Calculated properties

Q: What does r2SCAN give for the (110) face of half-Heusler yttrium platinum bismuthide (film thickness 7.2 Å)?
A: The surface energy σ is 1.12 J/m2.